DFT results

| crystal | space group | system | functional | remark | total reaction energy per atom removed [eV] |
|---|---|---|---|---|---|
| SrF₂ (111) | - | reaction Sr* + 2 F* + 2 Si(CH3)3(OCH3)(g) → Sr vacancy + Sr(OCH3)2(g) + 2 SiF(CH3)3(g) at a top Sr atom (originally bonded to 7 F), 1.29 nm² supercell | r2SCAN+rVV10 | this method missed its lab check on which materials etch | 7.12 |
| AgCl (100) | - | reaction Ag* + Cl* + HCOOH(g) → Ag vacancy + Ag(HCOO)(g) + HCl(g) at a top Ag atom (originally bonded to 4 Cl), 1.81 nm² supercell | ωB97M-V//r2SCAN+rVV10 | r2SCAN+rVV10 missed its lab check on which materials etch; the whole slab distorted, so it may not be the real surface | 3.72 |
| fluorinated (-111)-oriented slab of monoclinic ZrO₂ with 18.0 × 10¹⁴ fluorine atoms per cm² | - | reaction Zr* + 4 F* + Htfac(g) → Zr vacancy + ZrF3(tfac)(g) + HF(g) (tfac = trifluoroacetylacetonate) at a top Zr atom (originally bonded to 6 F; already out on the surface, 6.4 Å from its lattice site), 1.33 nm² supercell with the surface rebuilt | RPBE//r2SCAN+rVV10 | r2SCAN+rVV10 missed its lab check on which materials etch; the surface has many rebuilt forms, and lower ones may exist; the surface is metastable, as it has a lower form | 1.11 |
| BaF₂ (111) | - | reaction Ba* + 2 F* + 2 CO(g) → Ba vacancy + BaF2(CO)2(g) at a top Ba atom (originally bonded to 7 F), 1.48 nm² supercell | ωB97M-V//r2SCAN+rVV10 | not checked against measurements | 5.76 |
| fluorinated anatase TiO₂(101) at 10.3 F/nm² | - | reaction Ti* + 4 F* + 3 HNMe2(g) → Ti vacancy + TiF(NMe2)3(g) + 3 HF(g) at a top Ti atom (originally bonded to 4 O and 2 F), 1.16 nm² supercell | RPBE//r2SCAN+rVV10 | r2SCAN+rVV10 missed its lab check on which materials etch | 4.37 |
| HfF₄ (-111) | - | reaction Hf* + 4 F* + 4 Sn(acac)2(g) → Hf vacancy + Hf(acac)4(g) + 4 SnF(acac)(g) at a top Hf atom (originally bonded to 6 F), 1.78 nm² supercell | HSE06-D3(BJ)//r2SCAN+rVV10 | r2SCAN+rVV10 missed its lab check on which materials etch | 1.94 |
| HfF4(100) | - | reaction Hf* + 4 F* + NH3(g) → Hf vacancy + HfF3(NH2)(g) + HF(g) at a top Hf atom (originally bonded to 6 F), 1.52 nm² cell | HSE06-D3(BJ)//r2SCAN+rVV10 | r2SCAN+rVV10 missed its lab check on which materials etch | 4.34 |
| bulk InF3 | R-3c | etch reaction InF3(s) + 2 Hacnac(g) → InF(acnac)2(g) + 2 HF(g) (acnac = 4-iminopent-2-en-2-olate) | r2SCAN+rVV10 | - | 2.37 |
| Y₂O₃ (bulk) | Ia-3 | etch reaction 1/2 Y2O3(s) + 3 HCl(g) + DME(g) → YCl3(DME)(g) + 1.5 H2O(g) (DME = 1,2-dimethoxyethane) | ωB97M-V//r2SCAN+rVV10 | only r2SCAN+rVV10 has a lab check's verdict | -0.85 |
| five-coordinate site of α-AlF₃(01-12) | - | reaction Al* + 3 F* + 3 CF3COOH(g) → Al vacancy + Al(CF3COO)3(g) + 3 HF(g) at a top Al atom (originally bonded to 5 F), 1.92 nm² supercell | HSE06-D3(BJ)//r2SCAN+rVV10 | r2SCAN+rVV10 missed its lab check on which materials etch | 5.19 |
| GaF3(01-12) at its fivefold site | - | reaction Ga* + 3 F* + CO(g) → Ga vacancy + GaF3(CO)(g) at a top Ga atom (originally bonded to 5 F), 2.01 nm² cell | rev-vdW-DF2//r2SCAN+rVV10 | not checked against measurements | 3.24 |
| bulk CaO | Fm-3m | etch reaction CaO(s) + 2 Hhfac(g) → Ca(hfac)2(g) + H2O(g) | HSE06-D3(BJ)//r2SCAN+rVV10 | only r2SCAN+rVV10 has a lab check's verdict | -0.09 |
| Cl-terminated m-HfO₂(-111) (9.2 Cl nm⁻²) | - | reaction Hf* + 4 Cl* + Hacnac(g) → Hf vacancy + HfCl3(acnac)(g) + HCl(g) (acnac = 4-iminopent-2-en-2-olate) at a top Hf atom (originally bonded to 4 O and 3 Cl), 1.31 nm² supercell | HSE06-D3(BJ)//r2SCAN+rVV10 | r2SCAN+rVV10 missed its lab check on which materials etch; includes the strain of a crowded layer; may include a rearrangement of the surface | 1.46 |
| α-PdCl₂(110) surface | - | reaction Pd* + 2 Cl* + HBr(g) → Pd vacancy + PdClBr(g) + HCl(g) at a top Pd atom (originally bonded to 4 Cl), 1.55 nm² supercell | HSE06-D3(BJ)//r2SCAN+rVV10 | r2SCAN+rVV10 missed its lab check on which materials etch; another spin state is close in energy | 5.31 |
| LiF (bulk) | Fm-3m | etch reaction LiF(s) + CH3SH(g) → Li(SCH3)(g) + HF(g) | rev-vdW-DF2//r2SCAN+rVV10 | only r2SCAN+rVV10 has a lab check's verdict | 3.59 |
| FeF₃(01-12) (5-fold-coordinated site) | - | reaction Fe* + 3 F* + 2 Sn(acac)2(g) → Fe vacancy + FeF(acac)2(g) + 2 SnF(acac)(g) at a top Fe atom (originally bonded to 5 F), 1.33 nm² supercell | RPBE//r2SCAN+rVV10 | r2SCAN+rVV10 missed its lab check on which materials etch | 0.83 |